DFT results

| Formula | Symmetry | Method | States at Fermi level with spin-orbit coupling [per eV per atom] |
|---|---|---|---|
| Ir$_3$La$_2$Sb$_4$Zn | #115 | DFT-r2SCAN | 0.43 |